Simulation summary

| Formula | Symmetry | Case | Theory | Work function [eV] | expt. |
|---|---|---|---|---|---|
| Ni$_4$GeSi | - | (010)-oriented film, about 10 Å thick (on the ordered crystal's own axes), with Sn for the outermost Ge | LDA | 4.73 | - |
| Re2B | I4/mcm | (101) surface, 7.0 Å film | LDA | 4.90 | - |
| hexagonal TaBaS$_3$(10$\bar{1}$0) | P6$_3$/mmc | 6.0 Å film | GGA-PBE | 2.88 | - |
| FeB-type TiSi(001) | - | 7.4 Å film | GGA-PBEsol | 4.12 | - |
| tetragonal InCr$_2$(110) | I4/mmm | 10.6 Å film | LDA | 4.85 | - |
| TiWCP | R3m | (11-20) surface, 4.7 Å film | GGA-PBEsol | 4.41 | - |
| AgBiS2 | R-3m | (11-20) surface, 6.0 Å film | GGA-PBE | 4.42 | - |
| WC-type NbN | P-6m2 | (11-20) surface, 7.3 Å film | GGA-PBEsol | 4.12 | NbN (phase not stated): work function = 3.92 eV |